We ran HSE06 on a nearest-neighbor Cl_O–N_O pair in α-Al₂O₃ (charge +1, spin 1/2, about C1 symmetry, nucleus: Al with 5 O at 1.85 to 2.00 Å and 1 N at 1.91 Å, 1.91 Å from the atom with the most spin) and found that its quadrupole coupling eQVzz/h of ²⁷Al is -5.52 MHz, its field-gradient asymmetry η is 0.66, its net spin on the atom (in its Voronoi cell) is 0.003 electrons, its net s spin on the atom (in its PAW sphere) is -0.002 electrons, its net p spin on the atom (in its PAW sphere) is -0.002 electrons and its net d spin on the atom (in its PAW sphere) is 0.002 electrons.